Calculated properties

PdAuAl4, thin (101)-oriented layer, approx. thickness: 14 Å, orientation: {111} (parent cubic basis), substitution: Sn for outermost Al / PBEsol / near-Fermi-level density of states (DOS, window half-width ≈ 0.2 eV): 0.452 states/eV per atom
HfCoNiGa (F-43m) / r2SCAN / near-Fermi-level density of states (DOS, window half-width ≈ 0.2 eV): 0.220 states/eV per atom / mean carrier speed at the Fermi energy: 4.941 10⁵ m/s / spin polarization ratio near the Fermi energy: 49.66 % / maximum local spin moment: 1.485 μB
Ba3Al2Sn2(100) (Immm), 4.6 Å slab / r2SCAN / near-Fermi-level density of states (DOS, window half-width ≈ 0.2 eV): 1.226 states/eV per atom
Mn2ZrGe2(100) (I4/mmm), 3.8 Å slab / HSE06 / near-Fermi-level density of states (DOS, window half-width ≈ 0.2 eV): 0.375 states/eV per atom / spin polarization ratio near the Fermi energy: 5.48 % / maximum local spin moment: 4.274 μB
Pd2Te3 (R-3) / LDA / near-Fermi-level density of states (DOS, window half-width ≈ 0.2 eV): 0.572 states/eV per atom
PtAl4Ge, thin (101)-oriented layer, ~14 Å thick, indexed on the ordered crystal's axes, outermost Al replaced by Tl / r2SCAN / near-Fermi-level density of states (DOS, window half-width ≈ 0.2 eV): 0.203 states/eV per atom
Ni3Cu5In4(10-10) (P-3m1), 7.4 Å slab / HSE06 / near-Fermi-level density of states (DOS, window half-width ≈ 0.2 eV): 0.389 states/eV per atom
hexagonal W2N3, freestanding sheet, 1 layer thick / optB88-vdW / near-Fermi-level density of states (DOS, window half-width ≈ 0.2 eV): 0.404 states/eV per atom
La5AgZn4, thin (110)-oriented layer, thickness ≈ 8 Å, Cu substituted for the outermost Ag / SOGGA / near-Fermi-level density of states (DOS, window half-width ≈ 0.2 eV): 0.968 states/eV per atom
LaZnGa3, (100) film, about 9 Å thick, with Al for the outermost Ga / AM05 (remark: doubtful) / near-Fermi-level density of states (DOS, window half-width ≈ 0.2 eV): 0.493 states/eV per atom
Ti2TaSb(110) (P4/mmm), 4.9 Å slab / PBEsol / near-Fermi-level density of states (DOS, window half-width ≈ 0.2 eV): 1.426 states/eV per atom
LaPtInGa2(100) (P4/nmm), 8.8 Å slab / PBEsol / near-Fermi-level density of states (DOS, window half-width ≈ 0.2 eV): 0.609 states/eV per atom
Mg3Zn9Al2(001) (Immm), 11.7 Å slab / PBEsol / near-Fermi-level density of states (DOS, window half-width ≈ 0.2 eV): 0.322 states/eV per atom
ScV4Ru5(110) (P4/mmm), 6.4 Å slab / HSE06 / near-Fermi-level density of states (DOS, window half-width ≈ 0.2 eV): 0.513 states/eV per atom
Nb8Au(100) (I4/mmm), 19.3 Å slab / optB88-vdW / near-Fermi-level density of states (DOS, window half-width ≈ 0.2 eV): 1.070 states/eV per atom
Nb4InB2P (P-6m2) / PBEsol / near-Fermi-level density of states (DOS, window half-width ≈ 0.2 eV): 0.233 states/eV per atom / G_Hill: 109.4 GPa / VRH Young's modulus: 272.6 GPa / elastic stiffness constant C11: 296.1 GPa / elastic stiffness constant C12: 117.9 GPa / elastic stiffness constant C13: 117.5 GPa
Nb2Ti3C5(100) (C2/m), 17.8 Å slab / HSE06 / near-Fermi-level density of states (DOS, window half-width ≈ 0.2 eV): 0.214 states/eV per atom
Ti2PtAgAl2 (P-6m2) / r²SCAN+SOC / near-Fermi-level density of states (DOS, window half-width ≈ 0.2 eV): 0.770 states/eV per atom
NbAu2Ag (R3m), (11-20) surface, 8.7 Å film / HSE06 / near-Fermi-level density of states (DOS, window half-width ≈ 0.2 eV): 0.466 states/eV per atom
LaRuSn(001) (C2/m), 5.0 Å slab / r2SCAN / near-Fermi-level density of states (DOS, window half-width ≈ 0.2 eV): 0.304 states/eV per atom
Co3Si(010) (Cmcm), 3.7 Å slab / r2SCAN / near-Fermi-level density of states (DOS, window half-width ≈ 0.2 eV): 0.586 states/eV per atom / spin polarization ratio near the Fermi energy: -37.89 % / maximum local spin moment: 1.904 μB
NbV5 (P-3m1), (10-10) surface, 3.7 Å film / SOGGA / near-Fermi-level density of states (DOS, window half-width ≈ 0.2 eV): 1.736 states/eV per atom
CaAuZn3, (100) film, about 8 Å thick, with Ag for the outermost Au / HSE06 / near-Fermi-level density of states (DOS, window half-width ≈ 0.2 eV): 0.362 states/eV per atom
CaCoSi (P4/nmm), (100) surface, 9.7 Å film / r2SCAN / near-Fermi-level density of states (DOS, window half-width ≈ 0.2 eV): 0.786 states/eV per atom
AlB2-type YB2 (P6/mmm), (10-11) surface, 11.4 Å film / r2SCAN / near-Fermi-level density of states (DOS, window half-width ≈ 0.2 eV): 0.339 states/eV per atom
CoIn6Bi2 (P-62m), (10-10) surface, 20.7 Å film / HSE06 (remark: doubtful) / near-Fermi-level density of states (DOS, window half-width ≈ 0.2 eV): 0.408 states/eV per atom
Sc4TiIn5(110) (P4/mmm), 8.8 Å slab / PBEsol (remark: doubtful: two programs disagree under PBEsol) / near-Fermi-level density of states (DOS, window half-width ≈ 0.2 eV): 1.043 states/eV per atom / maximum local spin moment: 0.472 μB
TaSnPtS6 (Cm) / r2SCAN / near-Fermi-level density of states (DOS, window half-width ≈ 0.2 eV): 0.405 states/eV per atom
NbW4 (C2/m) / BEEF-vdW / near-Fermi-level density of states (DOS, window half-width ≈ 0.2 eV): 0.398 states/eV per atom
Ag2CuAl4(010) (Imm2), 9.6 Å slab / LDA (remark: doubtful) / near-Fermi-level density of states (DOS, window half-width ≈ 0.2 eV): 0.408 states/eV per atom
Mg8La(110) (I4/mmm), 6.8 Å slab / PBEsol / near-Fermi-level density of states (DOS, window half-width ≈ 0.2 eV): 0.590 states/eV per atom
Ti2TaCu6(10-10) (P6/mmm), 12.6 Å slab / r2SCAN / near-Fermi-level density of states (DOS, window half-width ≈ 0.2 eV): 0.871 states/eV per atom